DFT results

Task: estimate the HSE06 result for a carbon dopant on an aluminum site in corundum (Al<sub>2</sub>O<sub>3</sub>) (charge +3, spin 1, about C1 symmetry, nucleus: Al with 6 O at 1.84 to 2.03 Å, 2.0 Å from the atom with the most spin) (remark: the isotropic part lacks core polarization).
Answer: isotropic hyperfine parameter a for ²⁷Al -10.7 MHz and axial hyperfine coupling constant b of ²⁷Al with A∥ = a + 2b -0.42 MHz

Q: What does HSE06 give for a vacancy of Al in wurtzite AlN [P63mc] (charge -2, spin 1/2, about Cs symmetry, nucleus: Al with 4 N at 1.88 to 1.90 Å, 4.62 Å from the atom with the most spin, mean of 2 alike) (remark: the isotropic part lacks core polarization)?
A: The isotropic hyperfine parameter a for ²⁷Al is 1.04 MHz and the axial hyperfine coupling constant b of ²⁷Al with A∥ = a + 2b is 1.08 MHz.